{"compound": "IrRb6F12", "space_group": "R-3, rhombohedral", "method": "HSE06", "calculated smallest valence-to-conduction band separation at the same k-point [eV]": 0.10}
{"compound": "MoNaCsS4", "space_group": "P21/m, monoclinic", "method": "HSE06", "calculated smallest valence-to-conduction band separation at the same k-point [eV]": 2.38, "calculated band gap with SOC [eV]": 2.16}